TlYHgS3 (thallium yttrium mercury sulfide) [Cmcm] was studied in r2SCAN+rVV10, where its mh* (DOS) equals 1.5 m0, its effective density of states at the valence band edge at 300 K equals 4.4e+19 per cm³ and its energy separation between the two highest valence bands equals 0.31 eV.